DFT results

crystal & space group & method & result \\
\hline
Cs$_2$Li$_2$SSe & P4mm & DFT-PBEsol & elastic constant C13 14.95 GPa; elastic constant C33 27.88 GPa; elastic constant C44 12.96 GPa; Poisson's ratio (Hill average) 0.230; longitudinal speed of sound in a polycrystal 3.143 km/s; transverse speed of sound in a polycrystal 1.860 km/s \\
H$_6$S$_2$IBr & R3m & rVV10 & bulk modulus 15 GPa \\